crystal; space group; case; theory; remark; theoretical widest gap near the Fermi level [eV]; theoretical gap between filled and empty levels [eV]; experiment
WMoSe2Te2; Imm2, #44; P_Se (next to 3 W), 12.5% P-doped; GGA-PBE; -; 0.218; 0.000; -
TiSi3C4; R3m, #160; -; GGA-PBE; -; 1.185; 1.185; -
GeSi11; Cm, #8; Ga_Si (site 3 of 11), 1 of 33 replaced; PW91; -; 0.296; 0.000; -
rock-salt PbTe; Fm-3m; neutral Te interstitial, 32-atom cell; mBJ; -; 0.734; 0.734; undoped PbTe (Fm-3m): band gap 0.31 eV (direct)
Ti2Si3C5; P3m1, #156; neutral V_C (site 2 of 5), calculated in a cell of 30 atoms; PBE0; -; 1.482; 0.000; -
CsMnCl3; R3m, #160; neutral V_Cl (site 1 of 3), calculated in a cell of 30 atoms; GGA-PBEsol; -; 1.070; 0.000; -
ZrPCl; P3m1, #156; neutral V_Cl, 27-atom supercell at +2.4% (0001) epitaxial strain; B3LYP; -; 1.756; 0.000; -
Mg6S2Se3Te; P3m1, #156; neutral V_Se (site 3 of 3), calculated in a cell of 48 atoms; PBE0@PBE; -; 2.597; 2.597; -
Ga4AlAs5; I-4, #82; neutral V_Al, calculated in a cell of 40 atoms; GGA-PBEsol; -; 0.573; 0.000; Al0.2Ga0.8As (alloy, F-43m): band gap 1.76 eV (film, low temperature, -400 mV bias, photocurrent onset)
Ge3Si7; P1, #1; -; LDA; -; 0.489; 0.489; Si0.70Ge0.30 (alloy, amorphous): optical gap 1.5 eV (film, hydrogenated (a-Si1-xGex:H))
AlGaN2; P3m1; Zn substituting for Ga, 1 in 9; GGA-PBEsol; doubtful: the moment doesn't fit the electron count, so bands are partly filled on this k-mesh; 2.621; 0.000; -
YSc2InN4; I-4m2, #119; with -0.75% equibiaxial strain applied parallel to (001); r²SCAN+D3(BJ); -; 1.139; 1.139; -
MnBi2S2Te2; R3m, #160; Sn_Bi (next to 6 S), 12.5% Sn-doped; LDA; -; 0.236; 0.000; -
TaNbO5; Pm; -; GGA-PBE; -; 1.768; 1.768; -
Na2MoO4; I41/amd; -; B3LYP; -; 6.260; 6.260; Na2MoO4 (Fd-3m): optical gap 4.57 eV (absorption edge from [F(R)hv]^2 plot, UV-Vis diffuse reflectance)
6H-GeC; P63mc; neutral C-on-Ge antisite (site 1 of 3), 36-atom cell; GGA-PBE; -; 1.867; 1.867; -